Task: estimate the r²SCAN+rVV10 result for a Cl atom (bonded to 2 Hf of the surface) of reacted Si2Cl6 (split into Cl4Si2 (on Hf and O) and 2 × Cl (on Hf)) on bare, unpassivated (1̄11) surface of the monoclinic polymorph of HfO₂ (surface coverage 0.76 nm⁻²) (remark: other products may be lower).
Answer: shortest adsorbate–surface Cl–Hf distance 2.55 angstrom, longest adsorbate–surface Cl–Hf bond 2.98 angstrom and height h above the top non-H atom of the adsorbate-free slab 0.9 angstrom